Calculated properties

Crystal  Space group  Case  Functional  Remark  Result
isolated Nb adatom on clean Ta-terminated θ-TaN(0001)  -  -  transition-state theory on r²SCAN+rVV10 with rev-vdW-DF2's prefactor  this method missed its lab check on barriers; the program warned about an electronic state; the slab's magnetism may be an artefact; only a scale, as the barrier is under 3 kT  hopping rate per path in the easiest direction at 400 °C 9.5e+10 s⁻¹
freestanding (100)-oriented HfO$_{2}$ thin film 6 cation layers thick, cut from the ferroelectric orthorhombic Pca2_1 phase  -  polar axis c, 1×2 cell, bare, doped with 2 Gd for Hf and 1 O vacancy per 51 Å² cell, dopants in the middle layers  one-shot HSE06 on r²SCAN+rVV10 orbitals and geometries  not checked against measurements; the doped film is only metastable; the k-mesh can miss a band edge; 4f levels left out  ionization potential (IP) at the face with the higher vacuum level 8.44 eV; ionisation potential referenced to the lower of the two faces' vacuum levels 8.00 eV; higher-vacuum-level-side electron affinity 3.40 eV; electron affinity relative to the lower of the film's two vacuum levels 2.96 eV; computed E$_{g}$ (counting any surface states) 5.0 eV
reaction CHCCHCHCC* → CHCCH* + CHCC* on Si-terminated PtSi(011) (axes b < a < c)  -  -  harmonic transition-state theory on r²SCAN+rVV10//rev-vdW-DF2  the same calculation in rev-vdW-DF2 missed its lab check on barriers  log10 of the rate constant of the forward reaction in s⁻¹ at 200 °C -10.7; log10 of the rate constant of the forward reaction in s⁻¹ at 300 °C -6.5; log10 of the rate constant of the forward reaction in s⁻¹ at 400 °C -3.6; 300 °C reverse rate constant per site at unit coverages, log10(k/s⁻¹) -1.4
freestanding (101)-oriented ZrO$_{2}$ thin film 6 cation layers thick, cut from the ferroelectric orthorhombic Pca2_1 phase  -  polarized along c, with OH⁻ and H⁺ bound to the positive and negative surfaces respectively, each at a coverage of 1 per 37 Å²  r²SCAN on r²SCAN+rVV10 geometries  not checked against measurements  surface energy σ (mean of both faces, relative to the crystal and free H2O at 0 K) 1.2 J/m²; ΔE vs. bulk m-phase (P21/c) and free H$_{2}$O at 0 K 514.2 meV per cation; bulk energy of the parent phase with respect to monoclinic P21/c bulk 50.0 meV per cation; E$_{ads}$ per charge pair put on the faces of the bare film by taking up H$_{2}$O (negative if favourable) -2.834 eV
Si (silicon)  Fd-3m, #227  [211] tensile deformation with full transverse and shear relaxation  DFT (r2SCAN)  -  σ$_{true}$ (tension, ε = 15%) 20.2 GPa; σ$_{true}$ (tension, ε = 17.5%) 21.5 GPa; σ$_{true}$ (tension, ε = 20%) 22.1 GPa; σ$_{true}$ (tension, ε = 22.5%) 21.9 GPa; σ$_{true}$ (tension, ε = 25%) 20.9 GPa
Ru_5/SiO$_{2}$(101) (α-cristobalite, 4.9 Si-CH$_{3}$ nm⁻²)  -  most favorable adsorption geometry found, cluster unreacted with the surface  r²SCAN+rVV10  this method missed its lab check; rests on an intact structure that is metastable against reacting with the surface  per-atom dissociation energy of the supported cluster into isolated adatoms 2.45 eV; binding energy of one atom to the rest of the adsorbed cluster, relative to an isolated adatom (positive if bound) 3.63 eV; energy to split into supported clusters of 3 and 2 atoms 4.93 eV
InP(110) (initially clean) + 6.1 HBr(ads) per nm²  -  removal of one surface atom as InBr3(g), 1.47 nm² surface cell  RPBE//r²SCAN+rVV10  not checked against measurements; a rebuilt layer, which a real surface needn't reach; an upper bound  E$_{removal}$ (easiest site found, any ligands from the surface) 0.45 eV
wurtzite-type ZnO with magnesium substituted on 66.7% of the cation sites  -  (0001) epitaxial film, 0% biaxial strain, alloy modeled by one Mg$_{32}$Zn$_{16}$O$_{48}$ SQS  r²SCAN+rVV10  not checked against measurements  static dielectric constant perpendicular to c at fixed strain 6.17; static k value along c at fixed strain 7.36
the gas-phase dissociative ionization e⁻ + Ge(CF3) → Ge + CF3⁺ + 2 e⁻  -  -  B2GP-PLYP-D3(BJ)//ωB97X-D3(BJ)  not checked against measurements; an atom's spin-orbit lowering may be too small  thermochemical threshold E$_{th}$(0 K) 11.61 eV
an isolated pair of neutral K and Xe atoms  -  lowest electronic state found, the interaction energy over the bare nuclei's repulsion  scalar-relativistic r²SCAN  not checked against measurements  screening function φ(0.25 Å) 0.178; screening function φ(0.3 Å) 0.139; screening function φ(0.35 Å) 0.110; screening function φ(0.4 Å) 0.0884; screening function φ(0.45 Å) 0.0726; screening function φ(0.5 Å) 0.0606
surface reaction CH$_{3}$CH$_{2}$C_ads → CH$_{3}$CHC_ads + H_ads on Al$_{3}$Sc(111), Al/Sc termination  -  -  harmonic transition-state theory on optB88-vdW//rev-vdW-DF2  the same calculation in rev-vdW-DF2 missed its lab check on barriers  log10 of the rate constant of the forward reaction in s⁻¹ at 200 °C 9.1; log10 of the rate constant of the forward reaction in s⁻¹ at 300 °C 9.8; log10 of the rate constant of the forward reaction in s⁻¹ at 400 °C 10.4; 300 °C reverse rate constant per site at unit coverages, log10(k/s⁻¹) 5.5
gaseous CrOBr  -  name: bromooxochromium  ωB97M-V//ωB97X-D3(BJ)  -  Cr 3d contribution to the orbital occupied by the extra electron at the optimized anion geometry 44 %; O 2p contribution to the orbital occupied by the extra electron at the optimized anion geometry 42 %; fraction of the excess-electron orbital not spanned by the occupied free-atom shells at the anion equilibrium geometry 10 %; rms radius of the added electron's orbital at the anion equilibrium geometry 1.5 angstrom
rutile-type TiO$_{2}$ with 1 Si substituted for Ti per 8 formula units  -  (110)-oriented film, pseudomorphic on RuO$_{2}$, P1 symmetry, axes of the ideal rutile cell with a ≤ b  DFT (PBEsol)  not checked against measurements; for one orientation of the dopants  unit cell parameter a 4.461 angstrom; b-axis length 4.463 angstrom; unit cell parameter c 3.094 angstrom; volume per formula unit 30.80 Å3; maximum angular distortion of the unit cell from 90° 0.2 degrees
m-hafnium dioxide  -  fluorine substitutional on oxygen paired with a fluorine substitutional on oxygen, q = 0, 3-fold coordinated O site, host O–Hf bond lengths 2.04–2.14 Å  DFT (r2SCAN)  -  avg. Bader charge (2 O sites, 4.0 Å from defect center) -1.33 e; Bader atomic charge at a single Hf site (distance to defect centre: 4.5 Å) 2.65 e
In-Ga-Zn oxide (amorphous, 1:2:1 metal atomic ratio)  -  O vacancy holding one H (charge 0; as H on metal; the missing O was bonded to 1 In and 2 Ga; nearest metals In at 1.7 Å, Ga at 1.8 Å, In at 2.7 Å, Ga at 2.8 Å and Ga at 3.3 Å)  LAK on r²SCAN geometries  not checked against measurements; a learned potential made the glass; it may ionize in a larger cell; this form is never the stable one in HSE06  standard deviation of the complete electron paramagnetic resonance line shape from hyperfine coupling to indium, gallium and hydrogen nuclei 226.7 mT; residual In, Ga and H hyperfine-induced ESR width without the dominant nucleus (SD of the full spectrum about its centre) 42.0 mT; participation ratio P of the spin distribution (~170-atom cell, whole cell = 1) 0.056
Nb (niobium metal)  Im-3m, #229  diffusion of niobium-site rhenium via niobium vacancies, path: the lowest for long-range travel  RPBE  the same calculation in PBEsol missed its lab check  lowest principal value of the elastic dipole difference, saddle point minus orientation-averaged ground state (positive = expansive) -1.7 eV; middle principal value of the elastic dipole difference between the transition state and the orientational average of the ground state, positive for expansion 1.9 eV; maximum eigenvalue of the elastic dipole difference P$_{saddle}$ − ⟨P$_{gs}$⟩, with ⟨ ⟩ the average over orientations (positive = expansive) 1.9 eV
reaction Ru(Me-amd)2(CO)2* + O* → Ru(Me-amd)(CO)2* + CH3NC(CH3)(O)NCH3* on Ru(0001)  -  Me-amd: N,N'-dimethylacetamidinate  optB88-vdW//rev-vdW-DF2  the same calculation in rev-vdW-DF2 missed its lab check; only an estimate, as no saddle converged  barrier height from the separately adsorbed reactants 1.24 eV
MgO (magnesia)  Fm-3m, #225  erbium substitutional on magnesium  DFT (r2SCAN)  -  non-4f unpaired-electron count for net charge +1 0.0; non-4f unpaired-electron count for net charge 0 1
pristine Cu(111) compared to a-SiO$_{2}$ with a surface OH density of 4.1 per nm²  -  initial uptake of bis(cyclopentadienyl)dimethylhafnium with no inhibitor, at 10 Pa precursor  transition-state theory on r²SCAN+rVV10 (no better than guessing on published processes)  this method missed its lab check on sticking probabilities; first steps on ideal surfaces, not a film's selectivity; one patch of a glass that a learned potential made; the limits are for a further step that takes 1 s or no time; the slab has a lower form; this approach missed its lab check on selectivity; uptake on Cu(111) may be too high  lower bound on the uptake rate on Cu(111) relative to that on SiO$_{2}$ at 150 °C, as log10 -7.4; lower bound on the uptake rate on Cu(111) relative to that on SiO$_{2}$ at 250 °C, as log10 -8.4; lower bound on the uptake rate on Cu(111) relative to that on SiO$_{2}$ at 350 °C, as log10 -7.6; orders of magnitude by which uptake on Cu(111) is faster than on SiO$_{2}$ at 150 °C, upper limit -2.7; orders of magnitude by which uptake on Cu(111) is faster than on SiO$_{2}$ at 250 °C, upper limit -3.2; orders of magnitude by which uptake on Cu(111) is faster than on SiO$_{2}$ at 350 °C, upper limit -3.3
the reaction Al(acac)I2* → Al(acac)I* + I* on Al/Ni-terminated NiAl(110)  -  acac: acetylacetonate  harmonic transition-state theory on optB88-vdW//rev-vdW-DF2  the same calculation in rev-vdW-DF2 missed its lab check on barriers  log10 of the rate constant of the forward reaction in s⁻¹ at 200 °C 10.2; log10 of the rate constant of the forward reaction in s⁻¹ at 300 °C 10.6; log10 of the rate constant of the forward reaction in s⁻¹ at 400 °C 10.9; 300 °C reverse rate constant per site at unit coverages, log10(k/s⁻¹) -0.2; log10 of the reactive sticking coefficient at 300 °C -0.7
bare Mo(110)  -  tetrakis(dimethylamido)hafnium adsorbed on a full inhibitor layer of 3-hexyne (bound by hexyne → C6H9* + ½ H2; 3.3 per nm²), less one molecule per cell,, 1.54 nm² cell, gas at 10 Pa  transition-state theory on r²SCAN+rVV10  not checked against measurements; with estimated vibrations  base-10 logarithm of the equilibrium fractional coverage of the intact adsorbate at 250 °C, without reactions -7.6
5-layer stack of BN in Ab Bc Ab Ba Ab stacking  -  stacking sequence read from the bottom up, capital letters denote anions  optB86b-vdW  not checked against measurements  computed E$_{g}$ 4.3 eV
clean (110) surface of tungsten  -  reaction [C4H10O3P]H* + MoOCl4 → [C4H10O3P]MoOCl3* + HCl at a full inhibitor layer of butylphosphonic acid (bound by BuPO3H2 → PC4H10O3* + ½ H2; 5.4 per nm²), 1.48 nm² supercell  r²SCAN+rVV10  not checked against measurements; from a constrained structure, not a true saddle; its electronic state is in doubt  energy of the transition state with respect to the separated reactants 0.87 eV
polar orthorhombic (Pca21) HfO2 with Ce on 6.25% of the cation sites  -  (001) film at +2% biaxial strain, one quasi-random Hf30Ce2O64 cell, lowest unconstrained path found for polarization reversal in 32 formula units  DFT-LDA  not checked against measurements; the path passes a structure below both polar states; its saddle is one of uniform reversal  ferroelectric switching energy barrier 22.7 meV per formula unit